Computed values

- V2Nb2TiB6 in Cmmm: DFT-r2SCAN lightness in the CIE L*a*b* color space 76, CIELAB a* 1, colour coordinate b* 3, colour coordinate C* (CIELAB) 3
- CsTmP4O12·6H2O in C2/c: r2SCAN shifted to the HSE06 gap zero-frequency electronic refractive index 1.54, optical dielectric constant 2.36, real part of the complex refractive index at 589 nm 1.55, long-wavelength birefringence 0.011, birefringence at 589 nm 0.011, Abbe number 83
- BeGdKF6 in P21/m: DFT-r2SCAN energy separation between the spin-up and spin-down valence band maxima 0.29 eV, opposite-spin conduction band edge above the CBM 1.35 eV
- YPt8Sb2 in C2/m: DFT-r2SCAN lightness in the CIE L*a*b* color space 79, CIELAB a* 1, colour coordinate b* 4, colour coordinate C* (CIELAB) 4
- Sn4Au4ZrHf2 in I-42m: DFT-r2SCAN elastic tensor component C11 147 GPa, elastic tensor component C12 88.3 GPa, elastic tensor component C13 83.8 GPa, elastic tensor component C33 143 GPa, elastic tensor component C44 53.3 GPa, elastic tensor component C66 57.6 GPa
- La6SnBi2Te3 in C2/m: r2SCAN+rVV10 ⟨q_Bader⟩(La) 1.54 e, ⟨q_Bader⟩(Sn) -1.82 e, ⟨q_Bader⟩(Bi) -1.61 e, ⟨q_Bader⟩(Te) -1.39 e
- RuK2CsCl8 in P2/m: r2SCAN+rVV10 density of states at the Fermi level 0.16 per eV per atom
- Ga6RuLa2 in Fm-3m: DFT-r2SCAN spectral reflectance R(λ) at 450 nm 55 %, spectral reflectance R(λ) at 550 nm 48 %, spectral reflectance R(λ) at 633 nm 52 %, spectral reflectance R(λ) at 650 nm 52 %